Calculated properties

Crystal & Symmetry & System & Theory & Remark & Result \\
\hline
SrAl$_{2}$Te$_{4}$ & No. 125 & - & MN15 & - & computed direct band gap 3.606 eV \\
Sn$_{2}$CuIn & No. 123 & in the Ag$_{2}$CuIn lattice & DFT-HSE06 & without LO-TO splitting & top zone-centre optical mode 223 cm-1 \\
SrCu$_{2}$O$_{2}$ & No. 141 & -0.8% strain applied along the [110] axis & DFT (LDA) & - & volume 13.6 A^3/atom \\
CuSnSb & P3m1 & - & DFT-HSE06 & doubtful: it relaxed to a cell whose proportions differ from the given one's by over 8% & bulk elastic modulus 37 GPa \\